Within r2SCAN+rVV10, the reaction BCl3(g) → BCl2* + Cl* (dissociative adsorption; BCl2 goes to the Ge atom and Cl to the Sn atom) at the two atoms of one dimer (bare Ge and bare Sn) on otherwise H-terminated Ge(001)-(2×1) (surface cell area 2.56 nm²) is found to have an interatomic distance of the newly created B-Ge bond in the reaction product of 2.04 Å and an interatomic distance of the newly created Cl-Sn bond in the reaction product of 2.37 Å.